Ba2CuPt3Sb4 in P-4m2 by r²SCAN => colour CIELAB (L*) 70, colour CIELAB (a*) 2, colour CIELAB (b*) 1, colour CIELAB (C*) 3
Ag2Mg in I4/mmm by r²SCAN => colour CIELAB (L*) 96, colour CIELAB (a*) -8, colour CIELAB (b*) 22, colour CIELAB (C*) 24